* CoMnAs (P4/nmm): DFT-PBE density 7.83 g/cm³, cohesive energy 4.19 eV/atom, states at Fermi level 0.83 per eV per atom
* RbCsS (P4/nmm): r2SCAN+rVV10 density 3.71 g/cm³, energy above competing phases 33 meV/atom, cohesive energy 2.80 eV/atom
* Ba$_{2}$SiSe$_{4}$ (P2$_{1}$/m): DFT-r2SCAN density 4.76 g/cm³, cohesive energy 4.40 eV/atom; vs experiment: density 4.9 g/cm³ (monoclinic, calculated from X-ray cell)
* VTiPb$_{2}$O$_{6}$ (Pmm2): r2SCAN+U density 7.51 g/cm³, energy above competing phases 2 meV/atom